Task: estimate the HSE06 result for As2BaCaLi2 [#164] (at the lattice parameters of Li2BaCaP2).
Answer: mean NN distance 2.754 angstrom and average distance from the As site to its 3 nearest neighbors 2.561 angstrom